Computed values

At the r2SCAN meta-GGA level, hexagonal AlZr₄N₃ (P6₃/mmc) shows a volume of 14.2 Å^3/atom.